1. the gas-phase reaction In(NMe2)2(OH) → In(NMe2)2 + OH: a collision-limit estimate on CCSD(T)//PBE0-D3(BJ) (remark: not checked against measurements; the program warned about an electronic state) log10 of an upper bound on the high-pressure rate constant in s⁻¹ (200 °C) -22.3, log10 of an upper bound on the high-pressure rate constant in s⁻¹ (300 °C) -15.3, log10 of an upper bound on the high-pressure rate constant in s⁻¹ (400 °C) -10.4
2. gas-phase reaction B(SH)3 → B(SH)2 + SH: a collision-limit estimate on PBE0-D3(BJ) (remark: not checked against measurements) log10 of an upper bound on the high-pressure rate constant in s⁻¹ (200 °C) -27.4, log10 of an upper bound on the high-pressure rate constant in s⁻¹ (300 °C) -19.5, log10 of an upper bound on the high-pressure rate constant in s⁻¹ (400 °C) -13.9
3. gas-phase reaction ZnMe(Me-amd) → ZnMe + Me-amd, Me-amd: N,N'-dimethylacetamidinato: a collision-limit estimate on r2SCAN-D4//PBE0-D3(BJ) (remark: not checked against measurements) log10 of an upper bound on the high-pressure rate constant in s⁻¹ (200 °C) -18.9, log10 of an upper bound on the high-pressure rate constant in s⁻¹ (300 °C) -12.4, log10 of an upper bound on the high-pressure rate constant in s⁻¹ (400 °C) -7.8
4. gas-phase reaction Mn(allyl)2 → Mn(allyl) + allyl: a collision-limit estimate on CCSD(T)//PBE0-D3(BJ) (remark: not checked against measurements; a ground state's spin is unsure; a large T1 diagnostic; the program warned about an electronic state) log10 of an upper bound on the high-pressure rate constant in s⁻¹ (200 °C) -3.9, log10 of an upper bound on the high-pressure rate constant in s⁻¹ (300 °C) 0.2, log10 of an upper bound on the high-pressure rate constant in s⁻¹ (400 °C) 3.1
5. the gas-phase reaction WCl5(SMe) → WCl5 + SMe: a collision-limit estimate on PBE0-D3(BJ) (remark: not checked against measurements; spin-orbit coupling is treated only roughly) log10 of an upper bound on the high-pressure rate constant in s⁻¹ (200 °C) 2.7, log10 of an upper bound on the high-pressure rate constant in s⁻¹ (300 °C) 5.4, log10 of an upper bound on the high-pressure rate constant in s⁻¹ (400 °C) 7.3
6. gas-phase reaction La(OiPr)3 → La(OiPr)2 + OiPr: a collision-limit estimate on ωB97M(2)//PBE0-D3(BJ) (remark: not checked against measurements) log10 of an upper bound on the high-pressure rate constant in s⁻¹ (200 °C) -30.4, log10 of an upper bound on the high-pressure rate constant in s⁻¹ (300 °C) -21.7, log10 of an upper bound on the high-pressure rate constant in s⁻¹ (400 °C) -15.5
7. gas-phase reaction SnH2(NCMe) → SnH2 + MeCN, NCMe: acetonitrile: a collision-limit estimate on ωB97M-V//PBE0-D3(BJ) (remark: not checked against measurements) log10 of an upper bound on the high-pressure rate constant in s⁻¹ (200 °C) 10.1, log10 of an upper bound on the high-pressure rate constant in s⁻¹ (300 °C) 11.2, log10 of an upper bound on the high-pressure rate constant in s⁻¹ (400 °C) 11.9
8. the gas-phase reaction Ge(SiMe3)4 → Ge(SiMe3)3 + SiMe3: a collision-limit estimate on PBE0-D3(BJ) (remark: not checked against measurements) log10 of an upper bound on the high-pressure rate constant in s⁻¹ (200 °C) -11.9, log10 of an upper bound on the high-pressure rate constant in s⁻¹ (300 °C) -6.1, log10 of an upper bound on the high-pressure rate constant in s⁻¹ (400 °C) -2.0
9. gas-phase reaction NCl2 → NCl + Cl: a collision-limit estimate on ωB97M(2)//PBE0-D3(BJ) (remark: not checked against measurements) log10 of an upper bound on the high-pressure rate constant in s⁻¹ (200 °C) -4.6, log10 of an upper bound on the high-pressure rate constant in s⁻¹ (300 °C) -1.0, log10 of an upper bound on the high-pressure rate constant in s⁻¹ (400 °C) 1.5
10. gas-phase reaction B(hmds)3 → B(hmds)2 + hmds, hmds: bis(trimethylsilyl)amido: a collision-limit estimate on ωB97M(2)//PBE0-D3(BJ) (remark: not checked against measurements) log10 of an upper bound on the high-pressure rate constant in s⁻¹ (200 °C) -23.7, log10 of an upper bound on the high-pressure rate constant in s⁻¹ (300 °C) -15.2, log10 of an upper bound on the high-pressure rate constant in s⁻¹ (400 °C) -9.2
11. gas-phase reaction WF5(hmds) → WF5 + hmds, hmds: bis(trimethylsilyl)amido: a collision-limit estimate on r2SCAN-D4//PBE0-D3(BJ) (remark: not checked against measurements) log10 of an upper bound on the high-pressure rate constant in s⁻¹ (200 °C) -17.4, log10 of an upper bound on the high-pressure rate constant in s⁻¹ (300 °C) -10.5, log10 of an upper bound on the high-pressure rate constant in s⁻¹ (400 °C) -5.7
12. gas-phase reaction MoCl5(SMe2) → MoCl5 + Me2S: a collision-limit estimate on r2SCAN-D4//PBE0-D3(BJ) (remark: not checked against measurements) log10 of an upper bound on the high-pressure rate constant in s⁻¹ (200 °C) 9.3, log10 of an upper bound on the high-pressure rate constant in s⁻¹ (300 °C) 10.8, log10 of an upper bound on the high-pressure rate constant in s⁻¹ (400 °C) 11.9